Computed values

formula & symmetry & theory & bulk modulus [GPa] \\
\hline
RbCaCO3F & P-6m2 & SevenNet-0 (machine-learned potential) & 48 \\